First-principles data

Formula & Symmetry & Functional & Volume per atom [Å³ per atom] \\
\hline
ScP$_2$S$_4$I & #123 & PBEsol & 24.1 \\
Pd$_2$NiSi$_6$ & #139 & PBEsol & 14.9 \\